Computed values

At the DFT-PBE level, Er2V9Co3 [Cmcm] shows a unit cell dimension a of 12.46 angstrom, a b of 7.589 angstrom and a c-axis lattice parameter of 8.835 angstrom.

At the DFT-PBE level, SrAu<sub>2</sub> [P6/mmm, #191] (-1.5% isotropic strain within the (0001) plane) shows a lowest ω<sub>opt</sub>(Γ) (< 0 if imaginary) of 42.96 cm-1.